ZB InP, complex of C on the P site and an In vacancy (C_P–V_In) by HSE (remark: C_P–v_In(+3) can rearrange into a lower defect; C_P–v_In can rearrange into a lower defect) => spin magnetic moment in the +3 charge state 1 Bohr magnetons
β-Si3N4, complex of P on the Si site and Ti on the Si site (P_Si–Ti_Si) by HSE (remark: some electrons of P_Si–Ti_Si(-5) may be the host's own; P_Si–Ti_Si(-5) may not be converged) => spin magnetic moment in the -5 charge state 0 Bohr magnetons